With HSE, we obtain for zinc-blende SiGe (F-43m) a calculated band gap of 1.13 eV. In the lab, Si0.5Ge0.5 (alloy, amorphous) shows an optical gap of 1.43 eV (film, hydrogenated a-Si,Ge:H, about 50 at.% Ge, magnetron sputtered, Tauc plot).